gas-phase dissociative ionization e⁻ + BCl2(OMe) → BCl(OMe) + Cl⁺ + 2 e⁻
functional: ωB97M-V//ωB97X-D3(BJ)
remark: not checked against measurements
thermochemical threshold at 0 K: 18.23 eV

HOCH + H⁺ + 2e⁻ channel in the electron ionization of gas-phase CH2OH, parent molecule: hydroxymethyl radical
functional: PBE0-D3(BJ)//ωB97X-D3(BJ)
remark: not checked against measurements
thermochemical threshold at 0 K: 17.30 eV

gas-phase ion-pair formation e⁻ + GeMeF → GeF⁺ + CH3⁻ + e⁻
functional: PBE0-D3(BJ)//ωB97X-D3(BJ)
remark: not checked against measurements
thermochemical threshold at 0 K: 10.37 eV

gas-phase dissociative ionization e⁻ + Y(iPr-fmd)2 → Y(iPr-fmd)⁺ + iPr-fmd + 2 e⁻, iPr-fmd: N,N'-diisopropylformamidinato
functional: ωB97M-V//ωB97X-D3(BJ)
remark: not checked against measurements
thermochemical threshold at 0 K: 9.62 eV

electron-attachment-induced fragmentation of vapor-phase PbOCl into PbO⁻ and neutral Cl
functional: ωB97M-V//ωB97X-D3(BJ)
remark: not checked against measurements; unsure, as CCSD(T) disagrees
thermochemical threshold at 0 K: 1.25 eV

gas-phase dissociative electron attachment e⁻ + i-C4H10 → iBu + H⁻, parent molecule: isobutane
functional: PBE0-D3(BJ)//ωB97X-D3(BJ)
remark: not checked against measurements
thermochemical threshold at 0 K: 3.57 eV

the gas-phase dissociative ionization e⁻ + BO(OH) → B(OH)⁺ + O + 2 e⁻
functional: PBE0-D3(BJ)//ωB97X-D3(BJ)
remark: not checked against measurements
thermochemical threshold at 0 K: 17.20 eV

the gas-phase ion-pair formation e⁻ + AlCl(NiPr2) → Al(NiPr2)⁺ + Cl⁻ + e⁻
functional: B2GP-PLYP-D3(BJ)//ωB97X-D3(BJ)
remark: not checked against measurements
thermochemical threshold at 0 K: 7.18 eV

gas-phase Mg(OAc)⁺ production via e⁻ + Mg(OAc)2 → Mg(OAc)⁺ + OAc + 2e⁻
functional: r²SCAN-D4//ωB97X-D3(BJ)
remark: not checked against measurements
thermochemical threshold at 0 K: 11.96 eV

gas-phase dissociative ionization e⁻ + InMe2(OCH2CF3) → InMe(OCH2CF3) + CH3⁺ + 2 e⁻
functional: r²SCAN-D4//ωB97X-D3(BJ)
remark: not checked against measurements
thermochemical threshold at 0 K: 12.55 eV

electron-impact fragmentation of AlCl(SH) gas into the positive ion AlCl⁺ and the negative ion SH⁻
functional: CCSD(T)//ωB97X-D3(BJ)
remark: not checked against measurements
thermochemical threshold at 0 K: 8.97 eV

dissociative electron capture by gaseous GaCl(OH2) to form atomic chlorine and Ga(OH2)⁻ (a loose cluster of fragments)
functional: ωB97M-V//ωB97X-D3(BJ)
remark: not checked against measurements
thermochemical threshold at 0 K: 4.51 eV